## cubic UNi$_4$Al (F$\bar{4}$3m), +3% (001) biaxial strain
r²SCAN results
lowest optical phonon at the zone centre (negative if imaginary): -53.44 cm⁻¹

## orthorhombic Sr$_2$HgAsSb (Cmc2$_1$), (001) in-plane biaxial strain of +1%, no out-of-plane cell relaxation
GGA-PBEsol results
energy relative to the unstrained cell: 1.675 meV/atom
mean in-plane stress, positive in tension: 1.010 GPa

## tetragonal TaZnGa$_2$ (P4/mmm), same cell size and shape as TaZnAl$_2$
WC results
remark: doubtful
mean Fermi velocity: 6.107 10⁵ m/s

## rhombohedral Au$_3$NbSe$_3$Te (R3m)
r²SCAN results
formation energy: -0.38 eV per atom

## triclinic Ga$_6$PAs$_2$Sb$_3$ (P1)
PET-MAD-S 1.6 (machine-learned potential) results
remark: without LO-TO splitting
highest zone-center phonon: 326 cm⁻¹

## tetragonal ZrNi$_2$In$_5$ (I4/mmm)
LDA results
calculated band gap: 0.00 eV

## monoclinic CuMoO$_4$ (C2/c)
HSE06 results
largest spin moment on one atom: 0.768 μB

## trigonal Bi$_2$Te$_3$ (P$\bar{3}$m1), +1% (0001) biaxial strain
r2SCAN+D3(BJ) results
electron effective mass: 0.13 electron masses
measured: unstrained Bi2Te3 (tetradymite, R-3m): electron mass = 0.58 m_e (density-of-states)

## hexagonal ScAgNiGa (P$\bar{6}$m2)
HSEsol results
remark: doubtful: it includes the strain energy of another functional's geometry
energy relative to the P63mc structure: 9.32 meV/atom

## rhombohedral Cs$_2$LuScTe$_4$ (R$\bar{3}$m)
GGA-PBEsol results
volume: 35.5 Å³ per atom

## C14H4Se12 (P-1)
r2SCAN+D3(BJ) results
volume: 17.2 Å³ per atom

## Sr2LuInTe4 (P2/m), P2/m order with 46% unlike pairs
r²SCAN results
lattice constant a: 7.822 Å
lattice constant b: 4.595 Å
lattice constant c: 8.204 Å
density: 5.796 g/cm³
mean distance to the nearest neighbour: 3.173 Å